First-principles data

Calculations on a ScZr2Si2(201) slab [P4/mbm, No. 127] with r2SCAN+rVV10 yield a work function Φ of 4.10 eV.
Calculations on ScCoSi [P-62m] with DFT (PBEsol) yield a formation energy per atom of -0.82 eV/atom.
Calculations on C6O2N4F6 [P2_1/c, No. 14] with HSE06 hybrid DFT yield a theoretical bandgap of 5.49 eV.
Calculations on CaAl2Si2-type BaMg2As2 [P-3m1, No. 164] with r2SCAN meta-GGA yield a r2SCAN electronic dielectric constant of 7.83.
Calculations on SrV4O10 [P-1, No. 2] with HSE06 hybrid DFT yield a mean atomic volume of 12.8 A^3/atom.
With r2SCAN meta-GGA, we obtain for Nb10C7 [C2/m, No. 12] a bulk modulus K of 237 GPa.
With r2SCAN meta-GGA, we obtain for ZrFe2SiC [Cmcm] a bulk modulus K of 178 GPa.
Calculations on SrCa3La2Sb2O12 [P1, No. 1] with HSE06 hybrid DFT yield a theoretical minimum direct band gap of 6.01 eV and a theoretical band gap including spin-orbit coupling of 5.77 eV.
Calculations on K2MgCl4 [I4/mmm, No. 139] with r2SCAN+rVV10 yield a density of 2.18 g cm⁻³, an E_compound − E_competing phases of 14 meV/atom and a cohesive energy of 3.55 eV/atom.
Calculations on the (011) surface of MgCrO4 [Cmcm] with r2SCAN+U yield a NH3 adsorption energy (ΔE_ads) at a cationic metal or metalloid center of -1.15 eV.
With r2SCAN meta-GGA, we obtain for an Ag16Cu8RuO4(PO4)7(100) slab [P1, No. 1] (remark: may be polar) a surface energy of 0.52 J/m².
With r2SCAN+rVV10, we obtain for Pr2CoSn4 [Amm2, No. 38] a mean atomic volume of 25.2 A^3/atom.
With the study of a defect (r2SCAN, against HSE06's band edges), we obtain for Rh_Ti in TiGeO4 [Cmmm, No. 65] a formation energy of the defect with the Fermi level at mid-gap, under growth conditions that favour it of 0.40 eV.
With r2SCAN+rVV10, we obtain for Pb31MnSe32 [Pm-3m, No. 221] a maximum local magnetic moment of 4.53 μ_B, a magnetization of 0.00 T and a min(E_non-FM) − E_FM of -3 meV per magnetic atom.
Calculations on a SrLaNi8B2(11-23) slab [P6/mmm, No. 191] (no spin) with DFT-LDA yield a surface energy of 2.04 J/m².
Calculations on BeP2 [C2/c] with HSE06 hybrid DFT yield a magnetization M of 0.00 μB per atom.